- HfVO4 [P21/c], (001) surface, 4.9 Å film: r²SCAN largest on-site spin moment 0.739 μB
- MoOBr4 [I4], point defect Cl_O, site fraction 1/5: r²SCAN+rVV10 calculated largest gap near EF 0.625 eV, calculated E_LUMO − E_HOMO 0.000 eV
- YSiO [R-3m], point defect Sb_Si, site fraction 1/14: PBEsol substitution energy E_sub 1.04 eV
- Li2TaO3 [C2/m], neutral Ta vacancy, 36-atom cell, from the pure elements: LDA (remark: doubtful: it includes the strain energy of another functional's geometry) E_form -0.20 eV
- Ti4CO5 [P-1], point defect Mn_Ti (next to 1 C and 5 O), site fraction 1/12: r²SCAN average DOS within approximately ±0.4 eV of the Fermi level 0.329 states/eV per atom, near-EF spin polarization -2.42 %, net spin magnetisation per cell 4.819 μB, largest on-site spin moment 4.054 μB
- HfOsP [P31m], point defect Se_P (next to 6 Hf and 3 Os), site fraction 1/9: r²SCAN average DOS within approximately ±0.4 eV of the Fermi level 0.411 states/eV per atom
- MgTe [Pmmn]: r²SCAN calculated Eg 3.02 eV; vs observed: MgTe (zincblende, F-43m): band gap 3.4 eV (direct, low temperature)
- α-FeSi2, point defect Be_Fe, site fraction 1/8: PBEsol+DMFT largest long-lived d-shell local moment in the paramagnetic state 0.270 μB, max. instantaneous d moment 1.581 μB
- Cu3TaNbO8 [P1]: HSE06 (remark: not the ground state) bulk modulus B0 117 GPa
- KCaBr3 [R-3], (10-11) surface, 12.5 Å film: HSE06 ionization energy 6.98 eV
- NaBiZr2O6 [C2/m], neutral point defect V_Zr, 30-atom simulation cell, with respect to the elemental phases: PBEsol E_form 10.53 eV
- HfTaC2 [R-3m], neutral point defect Ta_Hf, 28-atom simulation cell, with respect to the elemental phases: WC (remark: doubtful: it includes the strain energy of another functional's geometry) E_form 0.86 eV
- TiAgAl2(110) [P4mm], thickness t = 6.3 Å: MS-B86bl average DOS within approximately ±0.2 eV of the Fermi level 0.634 states/eV per atom
- MgVN2 [R-3m], (11-20) surface, 4.3 Å film: r²SCAN E_surf 2.44 J/m²
- TiCu3(10-10) [P6_3/mmc], thickness t = 9.2 Å: HSE06 WF 4.00 eV
- Y2CuAl3(10-10) [P6_3/mmc], thickness t = 4.8 Å: PBEsol WF 3.23 eV
- Ti2VSn2S10 [C2/m]: HSE06+D3(BJ) net spin moment 0.07 μB per atom
- Au2Zn3 [Fdd2]: HSE06 average DOS within approximately ±0.2 eV of the Fermi level 0.213 states/eV per atom
- K2RuCl4Br2(101) [I4/mmm], thickness t = 11.4 Å: TM net spin moment 0.22 μB per atom
- H2FePO5 [C2/c], point defect N_O (next to 2 H), 10% N-doped: LDA (remark: not the ground state) net spin magnetisation per cell 9 μB, largest on-site spin moment 3.924 μB
- La2Cu2AlGa5 [Amm2]: r²SCAN polycrystalline transverse sound velocity 2.761 km/s, θD^el 341.0 K
- TaW2MoGe8 [Pm], neutral point defect V_Ge (site 5 of 8), 24-atom simulation cell, with respect to the elemental phases: PET-OMAD-S (machine-learned potential) E_form 1.61 eV
- Ca2MgS3 [Immm], (001) surface, 11.6 Å film: WC calculated Eg 2.43 eV
- CsK2CoO2 [I4/mmm], neutral point defect V_O, 30-atom simulation cell: PBE0-1/3 (remark: doubtful) calculated largest gap near EF 1.803 eV